{"formula": "Ga2TaAsO8", "sg": "Cmmm", "case": "-2.4% biaxial strain in the (010) plane", "xc": "LDA", "energy relative to the unstrained cell [meV/atom]": 25.17, "mean in-plane stress, positive in tension [GPa]": -16.96}
{"formula": "beta-tin", "sg": "I4_1/amd, No. 141", "case": "uniaxially strained by -3.6% along [100]", "xc": "TM", "remark": "doubtful", "energy relative to the unstrained cell [meV/atom]": -0.762}
{"formula": "SnSi5", "sg": "Imm2, No. 44", "case": "-4.5% uniaxial deformation along [001], cell otherwise fixed", "xc": "PBEsol", "energy relative to the unstrained cell [meV/atom]": 19.47, "uniaxial stress, positive in tension [GPa]": -6.192}
{"formula": "Sr2GeO4", "sg": "Ama2", "case": "-1% biaxial strain in the (010) plane", "xc": "rigid-ion Morse (force field)", "energy relative to the unstrained cell [meV/atom]": 0.720, "mean in-plane stress, positive in tension [GPa]": -0.654}